First-principles data

formula	space group	system	functional	result
Ti3GeN2	P63/mmc	-	r²SCAN	ρ(300 K) for 8 nm × 8 nm wire (r2SCAN, SOC-corrected where applicable) 56.4 μΩ cm; Drude momentum relaxation time of electrons at room temperature in r2SCAN, with any spin-orbit coupling correction included 8.7 fs; Ziman resistivity ρe-ph at T = 77 K (r²SCAN plus SOC correction, if any) 3.51 μΩ cm; r2SCAN plasma frequency 3.62 eV; d ln ρe-ph/dT at room temperature (r2SCAN, SOC-corrected where applicable) 0.437 % per K; resistivity anisotropy ρ_max/ρ_min (r2SCAN, with any spin-orbit correction) 1.16
ScNi4P2	P42/mnm	-	r²SCAN	ρ(300 K) for 8 nm × 8 nm wire (r2SCAN, SOC-corrected where applicable) 44.3 μΩ cm; Drude momentum relaxation time of electrons at room temperature in r2SCAN, with any spin-orbit coupling correction included 14.5 fs; Ziman resistivity ρe-ph at T = 77 K (r²SCAN plus SOC correction, if any) 5.06 μΩ cm; r2SCAN plasma energy including any spin-orbit correction 2.75 eV; d ln ρe-ph/dT at room temperature (r2SCAN, SOC-corrected where applicable) 0.387 % per K; electrical resistivity anisotropy ratio (max/min) 1.64
Pd2Zn	Pnma	-	r²SCAN	ρ(300 K) for 8 nm × 8 nm wire (r2SCAN, SOC-corrected where applicable) 12.5 μΩ cm; Drude momentum relaxation time of electrons at room temperature in r2SCAN, with any spin-orbit coupling correction included 38.2 fs; Ziman resistivity ρe-ph at T = 77 K (r²SCAN plus SOC correction, if any) 1.07 μΩ cm; r2SCAN plasma frequency 4.64 eV; d ln ρe-ph/dT at room temperature (r2SCAN, SOC-corrected where applicable) 0.353 % per K; resistivity anisotropy ρ_max/ρ_min (r2SCAN, with any spin-orbit correction) 1.67
Sc5Ga2O2	Imma	-	r²SCAN	ρ(300 K) for 8 nm × 8 nm wire (r2SCAN, SOC-corrected where applicable) 90.4 μΩ cm; Drude momentum relaxation time of electrons at room temperature in r2SCAN, with any spin-orbit coupling correction included 11.1 fs; Ziman resistivity ρe-ph at T = 77 K (r²SCAN plus SOC correction, if any) 20.92 μΩ cm; r2SCAN plasma energy including any spin-orbit correction 1.87 eV; temperature coefficient of the phonon-limited resistivity at room temperature 0.370 % per K; resistivity anisotropy ρ_max/ρ_min (r2SCAN, with any spin-orbit correction) 3.48
β-MoB2	R-3m	-	r²SCAN	ρ(300 K) for 8 nm × 8 nm wire (r2SCAN, SOC-corrected where applicable) 11.5 μΩ cm; Drude momentum relaxation time of electrons at room temperature in r2SCAN, with any spin-orbit coupling correction included 12.6 fs; Ziman resistivity ρe-ph at T = 77 K (r²SCAN plus SOC correction, if any) 0.66 μΩ cm; r2SCAN plasma energy including any spin-orbit correction 6.29 eV; d ln ρe-ph/dT at room temperature (r2SCAN, SOC-corrected where applicable) 0.459 % per K; resistivity anisotropy ρ_max/ρ_min (r2SCAN, with any spin-orbit correction) 2.05
Ti3CN2	Immm	-	r²SCAN	ρ(300 K) for 8 nm × 8 nm wire (r2SCAN, SOC-corrected where applicable) 18.9 μΩ cm; Drude relaxation time at room temperature 8.08 fs; Ziman resistivity ρe-ph at T = 77 K (r²SCAN plus SOC correction, if any) 0.80 μΩ cm; r2SCAN plasma frequency 6.28 eV; d ln ρe-ph/dT at room temperature (r2SCAN, SOC-corrected where applicable) 0.479 % per K; resistivity anisotropy ρ_max/ρ_min (r2SCAN, with any spin-orbit correction) 1.39
Zr6AlO	R-3	-	r²SCAN	ρ(300 K) for 8 nm × 8 nm wire (r2SCAN, SOC-corrected where applicable) 87.3 μΩ cm; Drude relaxation time at room temperature 7.13 fs; Ziman resistivity ρe-ph at T = 77 K (r²SCAN plus SOC correction, if any) 16.91 μΩ cm; r2SCAN plasma frequency 2.55 eV; d ln ρe-ph/dT at room temperature (r2SCAN, SOC-corrected where applicable) 0.362 % per K; resistivity anisotropy ρ_max/ρ_min (r2SCAN, with any spin-orbit correction) 1.79
Sc4SiSe3	I4/mmm	-	r²SCAN	ρ(300 K) for 8 nm × 8 nm wire (r2SCAN, SOC-corrected where applicable) 31.0 μΩ cm; Drude momentum relaxation time of electrons at room temperature in r2SCAN, with any spin-orbit coupling correction included 12.3 fs; Ziman resistivity ρe-ph at T = 77 K (r²SCAN plus SOC correction, if any) 2.84 μΩ cm; r2SCAN plasma energy including any spin-orbit correction 4.13 eV; temperature coefficient of the phonon-limited resistivity at room temperature 0.378 % per K; resistivity anisotropy ρ_max/ρ_min (r2SCAN, with any spin-orbit correction) 1.87
YRhGa3Ge	I4mm	-	r²SCAN	ρ(300 K) for 8 nm × 8 nm wire (r2SCAN, SOC-corrected where applicable) 37.7 μΩ cm; Drude momentum relaxation time of electrons at room temperature in r2SCAN, with any spin-orbit coupling correction included 9.1 fs; Ziman resistivity ρe-ph at T = 77 K (r²SCAN plus SOC correction, if any) 6.28 μΩ cm; r2SCAN plasma energy including any spin-orbit correction 4.03 eV; temperature coefficient of the phonon-limited resistivity at room temperature 0.351 % per K; resistivity anisotropy ρ_max/ρ_min (r2SCAN, with any spin-orbit correction) 3.08
La3NiGa	Pmc21	spin-orbit: if heavy	r²SCAN	ρ(300 K) for 8 nm × 8 nm wire (r2SCAN, SOC-corrected where applicable) 262.1 μΩ cm
Nb2AlC MAX phase	-	-	r²SCAN	ρ(300 K) for 8 nm × 8 nm wire (r2SCAN, SOC-corrected where applicable) 20.6 μΩ cm; Drude momentum relaxation time of electrons at room temperature in r2SCAN, with any spin-orbit coupling correction included 13.3 fs; Ziman resistivity ρe-ph at T = 77 K (r²SCAN plus SOC correction, if any) 1.57 μΩ cm; r2SCAN plasma energy including any spin-orbit correction 4.76 eV; d ln ρe-ph/dT at room temperature (r2SCAN, SOC-corrected where applicable) 0.425 % per K; resistivity anisotropy ρ_max/ρ_min (r2SCAN, with any spin-orbit correction) 5.05
rhombohedral Ni3C	-	-	r²SCAN	ρ(300 K) for 8 nm × 8 nm wire (r2SCAN, SOC-corrected where applicable) 29.6 μΩ cm; Drude momentum relaxation time of electrons at room temperature in r2SCAN, with any spin-orbit coupling correction included 12.6 fs; Ziman resistivity ρe-ph at T = 77 K (r²SCAN plus SOC correction, if any) 3.94 μΩ cm; r2SCAN plasma energy including any spin-orbit correction 3.71 eV; d ln ρe-ph/dT at room temperature (r2SCAN, SOC-corrected where applicable) 0.384 % per K; resistivity anisotropy ρ_max/ρ_min (r2SCAN, with any spin-orbit correction) 1.54
L21 ScCu2In	-	-	r²SCAN	ρ(300 K) for 8 nm × 8 nm wire (r2SCAN, SOC-corrected where applicable) 25.4 μΩ cm; Drude momentum relaxation time of electrons at room temperature in r2SCAN, with any spin-orbit coupling correction included 13.9 fs; resistivity due to phonon scattering at 77 K, calculated with Ziman's formula 2.50 μΩ cm; r2SCAN plasma energy including any spin-orbit correction 4.98 eV; d ln ρe-ph/dT at room temperature (r2SCAN, SOC-corrected where applicable) 0.356 % per K; resistivity anisotropy ρ_max/ρ_min (r2SCAN, with any spin-orbit correction) 1.00
MgZr3	Cmcm	-	r²SCAN	ρ(300 K) for 8 nm × 8 nm wire (r2SCAN, SOC-corrected where applicable) 106.9 μΩ cm; Drude momentum relaxation time of electrons at room temperature in r2SCAN, with any spin-orbit coupling correction included 3.2 fs; Ziman resistivity ρe-ph at T = 77 K (r²SCAN plus SOC correction, if any) 33.45 μΩ cm; r2SCAN plasma energy including any spin-orbit correction 3.12 eV; temperature coefficient of the phonon-limited resistivity at room temperature 0.343 % per K; resistivity anisotropy ρ_max/ρ_min (r2SCAN, with any spin-orbit correction) 3.39
TiMoN2	Pmmn	-	r²SCAN	ρ(300 K) for 8 nm × 8 nm wire (r2SCAN, SOC-corrected where applicable) 60.4 μΩ cm; Drude momentum relaxation time of electrons at room temperature in r2SCAN, with any spin-orbit coupling correction included 34.5 fs; Ziman resistivity ρe-ph at T = 77 K (r²SCAN plus SOC correction, if any) 1.58 μΩ cm; r2SCAN plasma energy including any spin-orbit correction 2.30 eV; d ln ρe-ph/dT at room temperature (r2SCAN, SOC-corrected where applicable) 0.474 % per K; resistivity anisotropy ρ_max/ρ_min (r2SCAN, with any spin-orbit correction) 1.33
Sc5Al2O2	Imma	-	r²SCAN	ρ(300 K) for 8 nm × 8 nm wire (r2SCAN, SOC-corrected where applicable) 95.9 μΩ cm; Drude momentum relaxation time of electrons at room temperature in r2SCAN, with any spin-orbit coupling correction included 13.3 fs; resistivity due to phonon scattering at 77 K, calculated with Ziman's formula 16.05 μΩ cm; r2SCAN plasma energy including any spin-orbit correction 1.79 eV; d ln ρe-ph/dT at room temperature (r2SCAN, SOC-corrected where applicable) 0.382 % per K; resistivity anisotropy ρ_max/ρ_min (r2SCAN, with any spin-orbit correction) 3.65
Y2NiZnSi2	P-6m2	spin-orbit: if heavy	r²SCAN	ρ(300 K) for 8 nm × 8 nm wire (r2SCAN, SOC-corrected where applicable) 51.9 μΩ cm
Y3C2	P-3m1	-	r²SCAN	ρ(300 K) for 8 nm × 8 nm wire (r2SCAN, SOC-corrected where applicable) 53.9 μΩ cm; Drude relaxation time at room temperature 28.1 fs; Ziman resistivity ρe-ph at T = 77 K (r²SCAN plus SOC correction, if any) 4.72 μΩ cm; r2SCAN plasma frequency 2.03 eV; d ln ρe-ph/dT at room temperature (r2SCAN, SOC-corrected where applicable) 0.408 % per K; resistivity anisotropy ρ_max/ρ_min (r2SCAN, with any spin-orbit correction) 10.00
Zr6ZnIn5	Cmmm	-	r²SCAN	ρ(300 K) for 8 nm × 8 nm wire (r2SCAN, SOC-corrected where applicable) 30.2 μΩ cm; Drude momentum relaxation time of electrons at room temperature in r2SCAN, with any spin-orbit coupling correction included 11.1 fs; resistivity due to phonon scattering at 77 K, calculated with Ziman's formula 3.87 μΩ cm; r2SCAN plasma energy including any spin-orbit correction 4.48 eV; d ln ρe-ph/dT at room temperature (r2SCAN, SOC-corrected where applicable) 0.354 % per K; resistivity anisotropy ρ_max/ρ_min (r2SCAN, with any spin-orbit correction) 3.21
ZrNbAl6	P4/mmm	-	r²SCAN	ρ(300 K) for 8 nm × 8 nm wire (r2SCAN, SOC-corrected where applicable) 50.8 μΩ cm; Drude momentum relaxation time of electrons at room temperature in r2SCAN, with any spin-orbit coupling correction included 31.4 fs; Ziman resistivity ρe-ph at T = 77 K (r²SCAN plus SOC correction, if any) 1.59 μΩ cm; r2SCAN plasma energy including any spin-orbit correction 2.96 eV; temperature coefficient of the phonon-limited resistivity at room temperature 0.405 % per K; resistivity anisotropy ρ_max/ρ_min (r2SCAN, with any spin-orbit correction) 1.36
Rh2NbGa	I4/mmm	-	r²SCAN	ρ(300 K) for 8 nm × 8 nm wire (r2SCAN, SOC-corrected where applicable) 24.4 μΩ cm; Drude momentum relaxation time of electrons at room temperature in r2SCAN, with any spin-orbit coupling correction included 14.3 fs; Ziman resistivity ρe-ph at T = 77 K (r²SCAN plus SOC correction, if any) 5.22 μΩ cm; r2SCAN plasma frequency 3.25 eV; d ln ρe-ph/dT at room temperature (r2SCAN, SOC-corrected where applicable) 0.359 % per K; resistivity anisotropy ρ_max/ρ_min (r2SCAN, with any spin-orbit correction) 3.98
LaCdGa	C2/m	-	r²SCAN	ρ(300 K) for 8 nm × 8 nm wire (r2SCAN, SOC-corrected where applicable) 102.5 μΩ cm; Drude relaxation time at room temperature 9.1 fs; Ziman resistivity ρe-ph at T = 77 K (r²SCAN plus SOC correction, if any) 17.83 μΩ cm; r2SCAN plasma frequency 2.54 eV; d ln ρe-ph/dT at room temperature (r2SCAN, SOC-corrected where applicable) 0.343 % per K; resistivity anisotropy ρ_max/ρ_min (r2SCAN, with any spin-orbit correction) 1.93
MoRu7	P-6m2	-	r²SCAN	ρ(300 K) for 8 nm × 8 nm wire (r2SCAN, SOC-corrected where applicable) 17.6 μΩ cm; Drude momentum relaxation time of electrons at room temperature in r2SCAN, with any spin-orbit coupling correction included 9.8 fs; Ziman resistivity ρe-ph at T = 77 K (r²SCAN plus SOC correction, if any) 1.40 μΩ cm; r2SCAN plasma energy including any spin-orbit correction 6.19 eV; d ln ρe-ph/dT at room temperature (r2SCAN, SOC-corrected where applicable) 0.381 % per K; electrical resistivity anisotropy ratio (max/min) 1.26
Y3Zr2N4	C2/m	-	r²SCAN	ρ(300 K) for 8 nm × 8 nm wire (r2SCAN, SOC-corrected where applicable) 68.1 μΩ cm; Drude momentum relaxation time of electrons at room temperature in r2SCAN, with any spin-orbit coupling correction included 11.3 fs; Ziman resistivity ρe-ph at T = 77 K (r²SCAN plus SOC correction, if any) 4.80 μΩ cm; r2SCAN plasma energy including any spin-orbit correction 2.74 eV; d ln ρe-ph/dT at room temperature (r2SCAN, SOC-corrected where applicable) 0.428 % per K; resistivity anisotropy ρ_max/ρ_min (r2SCAN, with any spin-orbit correction) 1.77